Computed values

Formula; Symmetry; System; Method; Result; measured
MoTaSSe3; P3m1; neutral interstitial tantalum, 48-atom supercell; optB88-vdW; density of states within about 0.4 eV of the Fermi level 0.341 states/eV per atom; -
ramsdellite titania (100) surface; Pnma; 18.8 Å thick film; r2SCAN; calculated band gap 3.06 eV; bulk TiO2 (anatase, I41/amd): band gap = 3.2 eV (bulk)